Within r²SCAN on r²SCAN+rVV10 geometries, a free-standing HfO2 slab (parent phase: cubic Fm-3m, orientation: (111), cation layers: 5) (exchange of one O for 2 F on both faces, 2 per face per 44 Å² cell) (remark: not checked against measurements; the film left that phase as it relaxed, and what it became depends on the search; the bare film was held to its symmetry) is found to have a total-energy change per oxygen atom of the bare film replaced by 2 F, with uptake of HF and release of H2O (exothermic if negative) of -2.527 eV.